Crystal, Symmetry, Case, measured, Theory, Remark, m_e* [mₑ]
corundum-type O3Rh2, -, (10-10) in-plane biaxial strain of +1%, -, revTPSS, -, 2.46
SnSiO4, P2, "+2.4% biaxial strain in the (010) plane, other dimensions held", -, DFT-r2SCAN, -, 0.50
GaIn3S2Te2, #156, (0001) in-plane biaxial strain of +1.5%, -, r2SCAN+D3(BJ), -, 0.14
BaO5Zr2, #12, -, -, DFT-PBEsol, -, 1.17
GeHf2N4, P21/m, -, -, DFT-PBEsol, -, 0.41
GaNbO4, #14, -, -, DFT-PBEsol, doubtful, 1.22
Ga2Te3, #9, -, "Ga2Te3 (α, cubic, F-43m): electron mass = 0.39 m_e", DFT (LDA), doubtful, 0.10
CdPbSeTe, P3m1, -, -, DFT-r2SCAN, -, 0.35
CGe, #156, (0001) in-plane biaxial strain of -1.5%, -, DFT (LDA), -, 0.73
zinc-blende GaP, -, -, "electron mass = 0.25 m_e (n-type, cyclotron mass, B along [100], pulsed-field cyclotron resonance)", DFT-PBE, -, 0.31
BO3Sc, #59, -, -, DFT-PBE, doubtful, 1.66
alpha-MoNa2O4, -, under uniaxial strain of -1% in the [001] direction, -, DFT-PBEsol, doubtful, 4.60
AlN2Y, #123, -, -, SCAN, -, 0.12
InN6Sc2Y3, #6, -, -, DFT-PBE, -, 0.25
AlO2Rb, #33, (001) in-plane biaxial strain of -1%, -, DFT-PBE, -, 0.39
CdGeO7SiSn, #1, under uniaxial strain of +2.4% in the [010] direction, -, DFT-PBEsol, -, 0.29
β-CSi, -, -, electron mass = 0.31 m_e (zincblende), DFT-PBE, -, 0.29
Ge2N2O, Cmc21, -, -, DFT-r2SCAN, -, 0.32
Ca2F6KRb, #225, "+3% strain along [001], no Poisson relaxation", -, DFT-PBE, -, 0.55
β-quartz O2Si, -, under uniaxial strain of +1% in the [0001] direction, "O2Si (amorphous): electron mass = 0.5 m_e (film, tunnelling effective mass, thermally grown thin oxide, Fowler-Nordheim tunnelling)", DFT-PBE, -, 0.52
Al3PAs2, I-4m2, on the lattice of Ga3PAs2, -, DFT (LDA), doubtful, 0.33
AlAs4Ga2In, #8, -, -, DFT-PBE, doubtful: the gap is so narrow that the bands may be inverted, 0.02
O3SnZn, #161, -, -, PW91, -, 0.18
AlN6Sc3Y2, #8, -, -, AM05, doubtful: the gap is so narrow that the bands may be inverted, 0.19
KLaO2, #166, (10-10) in-plane biaxial strain of +1.2%, -, DFT (LDA), doubtful, 0.78
baddeleyite-type HfO2, -, "+2.4% strain along [010], no Poisson relaxation", -, DFT-PBE, -, 1.32
Mo4SSe7, #6, (001) in-plane biaxial strain of +1.5%, -, rev-vdW-DF2, -, 0.74
GeMgN2, #122, -, -, DFT-PBEsol, -, 0.23
MgO2Zn, #164, under uniaxial strain of +2.4% in the [11-20] direction, -, DFT (LDA), -, 0.29
S2SeZn3, #156, -, -, DFT (LDA), -, 0.12
CdMg3O4, #8, -, -, PW91, -, 0.27
GaIn2P3, #44, -, -, DFT (LDA), -, 0.07